{"formula": "acid hydrolysis of the Si–Cl bond in Si(SiH3)3–Cl (a cluster model of halogen-etched silicon) by H3O⁺ in aqueous solution", "case": "1 further explicit water, etchant at 1 mol/L, direct path with no adduct", "xc": "PBE0-D3(BJ)/SMD//B3LYP-D4", "remark": "this method missed its lab check; the change with temperature is unreliable; rough, as its top isn't a saddle; with so few waters the barrier may be far off", "log10 of the pseudo-first-order Eyring rate constant per bond in s⁻¹ at 80 °C and 1 mol/L etchant": -6.1, "log10 of the pseudo-first-order Eyring rate constant per bond in s⁻¹ at 160 °C and 1 mol/L etchant": -4.0}
{"formula": "amorphous InGaZnO_x (In/Ga/Zn molar ratio 5/1/6)", "case": "O atom (bonded to 1 In and 3 Zn; 3.49 Å from the defect) at interstitial H (charge -1; as a hydroxyl; nearest metals Ga at 2.4 Å, In at 2.5 Å, Ga at 2.5 Å, Zn at 2.6 Å and Zn at 2.6 Å)", "xc": "LAK on r2SCAN geometries", "remark": "such values missed their lab check; a learned potential made the glass; it may ionize in a larger cell; metals trap two of the electrons, and in HSE06 such forms are almost never as stable as charge +1; includes a lasting rearrangement of the glass", "¹⁷O quadrupolar coupling constant C_Q [MHz]": -4.37}
{"formula": "amorphous gallium-zinc oxide (5:1 Ga:Zn)", "case": "O atom (bonded to 2 Ga and 2 Zn; 2.44 Å from the defect) at an O vacancy holding two H (charge 0; as two H on metals; the missing O was bonded to 3 Ga; nearest metals Ga at 1.8 Å, Ga at 2.1 Å, Ga at 2.2 Å, Ga at 3.1 Å and Zn at 3.4 Å)", "xc": "DFT-r2SCAN", "remark": "not checked against measurements; a learned potential made the glass; with the core hole its sign may differ", "initial-state ΔBE(O 1s) vs. the O mean in the defect-free film [eV]": 0.08, "change in the atom's initial-state O 1s binding energy on introducing the defect [eV]": -0.12}
{"formula": "amorphous InGaZnO_x (In/Ga/Zn molar ratio 3/1/1)", "case": "O atom (bonded to 3 In and 1 Ga at 1.89 to 2.35 Å), pristine, quenched model 7", "xc": "r2SCAN with semicore states", "remark": "such values missed their lab check; a learned potential made the glass", "¹⁷O quadrupolar coupling constant C_Q [MHz]": -1.96}